First-principles data

crystal & case & method & remark & E$_{abs}$ = E(host + H) − E(host) − ½ E(H$_{2}$, gas) [eV] & ΔE vs. H(ads) [eV] \\
\hline
subsurface H_i in Rh(110) & areal hydrogen concentration 1.6 nm⁻², lowest-energy configuration with the atom in the first 2.15 Å below the surface & rev-vdW-DF2 & this method missed its lab check on pure metals & 0.30 & 0.71 \\